Computed values

Q: What does LDA give for SnZnSe2 [R3m]?
A: The compression modulus is 32 GPa.

Task: estimate the SevenNet-l3i5 (machine-learned potential) result for ordered AlP0.75As0.25 [R3m].
Answer: compression modulus 82 GPa

Q: What does MACE-MPA-0+D3(BJ) (machine-learned potential) give for InAlGa2O6 [R3]?
A: The compression modulus is 197 GPa.

Task: estimate the Stillinger-Weber (force field) result for ordered ZnS0.6Se0.2Te0.2 [Imm2].
Answer: compression modulus 89 GPa

Q: What does PBEsol give for RbK2TaO8 [I-4]?
A: The compression modulus is 34 GPa.

Task: estimate the PBEsol result for ordered AlP0.25Sb0.5As0.25 [I-4].
Answer: compression modulus 65 GPa

Q: What does SevenNet-l3i5 (machine-learned potential) give for Zr2CoNi3Si4 [C222]?
A: The compression modulus is 185 GPa.

Q: What does SevenNet-l3i5 (machine-learned potential) give for MgZn2HgTe4 [I-42m]?
A: The compression modulus is 39 GPa.

Task: estimate the PBE result for ordered NbAs0.5P0.5 [Cm].
Answer: compression modulus 174 GPa

Q: What does PBE give for gallium monoarsenide (remark: doubtful: the k-mesh, or the interpolation on it, may be too coarse)?
A: The compression modulus is 52 GPa.
Experimentally, it has a bulk modulus of 74.8 GPa (zincblende).

Task: estimate the PBEsol result for Hf5TiN6 [P4/mmm].
Answer: compression modulus 289 GPa

Task: estimate the MACE-MPA-0 (machine-learned potential) result for Ti3CN2 [C2/c].
Answer: compression modulus 284 GPa